Calculated properties

When Ge10PbSn (Cm) is calculated with r2SCAN+rVV10+SOC, the density of states within about 0.4 eV of the Fermi level is 0.077 states/eV per atom.

When MoPtRh2 (Cmmm) is calculated with HSE06, the computed band gap is 0.00 eV.